Computed values

We ran RPBE ΔSCF on r²SCAN+rVV10 geometries on a C atom (in CH3; bonded to 3 H, and to 3 Co of the surface) of reacted SiMe3(NHSiMe3) (split into C5H16NSi2 (on Co) and CH3 (on Co)) on adsorbate-free Co(0001) (areal coverage of 0.68 per square nanometer) (remark: not checked against measurements; other products may be lower) and found that its core-level C 1s binding-energy shift (relative to C bonded to 3 H and Si in gaseous SiMe3(NHSiMe3), after adding the adsorbate-free surface's work function) is -0.85 eV.
We ran DFT-r2SCAN on Rh interstitial in a-AlN (q = +2, average of the lowest-energy sites of the cells) (remark: a learned potential made the glass; charge or spin leaves the guest in some cells) and found that its q_Bader(Rh) is 0.19 e and its total spin magnetic moment is 1 μB.
We ran DFT-r2SCAN on Si diffusion along the coincidence interface of Mo(110) with Ta-terminated WC-type TaN(0001) (matched at 15:14 surface cells, rotated by 0.4°, TaN strained by 1.4% and -0.7%) (remark: this method missed its lab check; an idealized interface) and found that its energy difference between substitutional Si and the most stable state of Si there is 0.00 eV, its relative energy of the substitutional Si–vacancy pair on Mo sites, referenced to the most stable Si state there is 2.71 eV and its energy penalty for Si as an interstitial or interstitialcy relative to its most stable state there is 2.98 eV.
We ran r²SCAN+rVV10 on Te-site-doped 2H-MoTe₂ (P63/mmc) with an atomic ratio Se/(Te + Se) of 1% (2.6×10²⁰ cm⁻³) (bulk layered structure, superlattice of neutral dopant atoms, dopant-free r2SCAN+rVV10 cell parameters) (remark: not checked against measurements) and found that its direction-averaged linear strain of the lattice at zero stress is -0.055 %, its c-axis strain εc for an unconstrained cell is -0.023 %, its eigenstrain perpendicular to the c axis is -0.071 %, its fractional lattice constant change divided by dopant number density is -2.13 Å3 and its theoretical bandgap shift caused solely by the dopants' lattice strain is 0.001 eV.